Computed values

r2SCAN meta-GGA run on NiRuSi₄ (R3̄m) finished: DOS within ~0.2 eV of E_F = 0.322 states/eV per atom